According to GGA-PBEsol, Ir2SiGeP2 [Pm] (2 + 2 superlattice) has a G$_{VRH}$ of 121.5 GPa, a polycrystalline Young's modulus (Hill) of 302.3 GPa, a Voigt-Reuss-Hill Poisson ratio ν$_{VRH}$ of 0.244, a longitudinal wave speed c$_{L}$ in a polycrystal of 6.031 km/s, a polycrystalline shear wave velocity of 3.509 km/s and a Debye characteristic temperature from elastic data of 466.4 K.
At the PET-OMat-S (machine-learned potential) level, Co4ZrTiSi4 [Pmmn] (2 + 2 superlattice) shows a G$_{VRH}$ of 85.72 GPa, a polycrystalline Young's modulus (Hill) of 220.8 GPa, a Voigt-Reuss-Hill Poisson ratio ν$_{VRH}$ of 0.288, a longitudinal wave speed c$_{L}$ in a polycrystal of 6.855 km/s, a polycrystalline shear wave velocity of 3.742 km/s and a Debye characteristic temperature from elastic data of 525.6 K.
At the SevenNet-l3i5 (machine-learned potential) level, Li$_{2}$MnCl$_{4}$ [Cmmm, #65] shows a G$_{VRH}$ of 13.78 GPa, a polycrystalline Young's modulus (Hill) of 34.48 GPa, a maximum phonon frequency at Γ (simulation cell) of 319.4 1/cm, a Voigt-Reuss-Hill Poisson ratio ν$_{VRH}$ of 0.251, a longitudinal wave speed c$_{L}$ in a polycrystal of 4.100 km/s and a polycrystalline shear wave velocity of 2.364 km/s.
According to PET-MAD-S 1.6 (machine-learned potential), Mo$_{2}$BC$_{2}$ [Imm2, #44] has a G$_{VRH}$ of 128.1 GPa, a polycrystalline Young's modulus (Hill) of 336.1 GPa, a maximum phonon frequency at Γ (simulation cell) of 796.3 1/cm, a Voigt-Reuss-Hill Poisson ratio ν$_{VRH}$ of 0.312, a longitudinal wave speed c$_{L}$ in a polycrystal of 7.569 km/s and a polycrystalline shear wave velocity of 3.957 km/s.
According to SevenNet-l3i5 (machine-learned potential), Zr$_{2}$Mn$_{2}$Zn$_{6}$CuHg [R3m, #160] ((1,1) superlattice) has a G$_{VRH}$ of 36.09 GPa, a polycrystalline Young's modulus (Hill) of 95.63 GPa, an elastic tensor component C$_{11}$ of 142.0 GPa, an elastic tensor component C$_{12}$ of 69.50 GPa, an elastic tensor component C$_{13}$ of 62.94 GPa and an elastic tensor component C$_{33}$ of 144.7 GPa.
According to r²SCAN, Cd$_{4}$CoCu$_{3}$ [P4/mmm, #123] (remark: doubtful) has a G$_{VRH}$ of 33.47 GPa, a polycrystalline Young's modulus (Hill) of 90.35 GPa, an elastic tensor component C$_{11}$ of 167.0 GPa, an elastic tensor component C$_{12}$ of 40.96 GPa, an elastic tensor component C$_{13}$ of 93.06 GPa and an elastic tensor component C$_{33}$ of 114.2 GPa.
According to PET-OMat-S (machine-learned potential), AuIn$_{4}$Sb [R$\bar{3}$m, #166] has a G$_{VRH}$ of 6.33 GPa, a polycrystalline Young's modulus (Hill) of 18.04 GPa, an elastic tensor component C$_{11}$ of 49.82 GPa, an elastic tensor component C$_{12}$ of 34.03 GPa, an elastic tensor component C$_{13}$ of 34.01 GPa and an elastic tensor component C$_{33}$ of 52.75 GPa.
At the PET-OMat-S (machine-learned potential) level, Ca$_{4}$Cu$_{3}$Ag$_{3}$Ga$_{2}$ [R$\bar{3}$m, #166] ((1,1) superlattice) shows a G$_{VRH}$ of 25.94 GPa, a polycrystalline Young's modulus (Hill) of 67.54 GPa, an elastic tensor component C$_{11}$ of 102.3 GPa, an elastic tensor component C$_{12}$ of 35.43 GPa, an elastic tensor component C$_{13}$ of 37.34 GPa and an elastic tensor component C$_{33}$ of 86.75 GPa.
At the EAM (force field) level, MoCo$_{3}$Pt$_{4}$ [I4/mmm, #139] shows a G$_{VRH}$ of 64.88 GPa, a polycrystalline Young's modulus (Hill) of 178.2 GPa, an elastic tensor component C$_{11}$ of 286.1 GPa, an elastic tensor component C$_{12}$ of 207.5 GPa, an elastic tensor component C$_{13}$ of 213.5 GPa and an elastic tensor component C$_{33}$ of 270.8 GPa.
According to SevenNet-l3i5 (machine-learned potential), VPdAu [Pmmn, #59] ((2,2) superlattice) has a G$_{VRH}$ of 46.93 GPa, a polycrystalline Young's modulus (Hill) of 129.7 GPa, a Voigt-Reuss-Hill Poisson ratio ν$_{VRH}$ of 0.382, a longitudinal wave speed c$_{L}$ in a polycrystal of 4.394 km/s, a polycrystalline shear wave velocity of 1.924 km/s and a Debye characteristic temperature from elastic data of 259.6 K.
At the PET-OMat-S (machine-learned potential) level, Fe$_{3}$Co$_{3}$Ni$_{2}$ [P2/m, #10] ((1,1) superlattice) shows a G$_{VRH}$ of 64.10 GPa, a polycrystalline Young's modulus (Hill) of 170.7 GPa, a Voigt-Reuss-Hill Poisson ratio ν$_{VRH}$ of 0.332, a longitudinal wave speed c$_{L}$ in a polycrystal of 5.443 km/s, a polycrystalline shear wave velocity of 2.732 km/s and a Debye characteristic temperature from elastic data of 408.2 K.
According to MACE-MPA-0 (machine-learned potential), Ti2AgAu [P2/m] (2 + 2 superlattice) has a G$_{VRH}$ of 34.56 GPa, a polycrystalline Young's modulus (Hill) of 94.56 GPa, a Voigt-Reuss-Hill Poisson ratio ν$_{VRH}$ of 0.368, a longitudinal wave speed c$_{L}$ in a polycrystal of 4.126 km/s, a polycrystalline shear wave velocity of 1.885 km/s and a Debye characteristic temperature from elastic data of 245.6 K.